Within r²SCAN, LaAuCuPt (space group Cmc21) is found to have an enthalpy of formation of -0.72 eV atom⁻¹.
In8Sn (space group I4/mmm) was studied in SevenNet-l3i5 (machine-learned potential), where its enthalpy of formation equals 0.00 eV atom⁻¹.
Ba2SrCaTe4 (space group P2/m) was studied in HSE06, where its enthalpy of formation equals -1.95 eV atom⁻¹.
CdTiTeO6 (space group P312) was studied in OFR2 (remark: doubtful: it includes the strain energy of another functional's geometry), where its enthalpy of formation equals -1.81 eV atom⁻¹.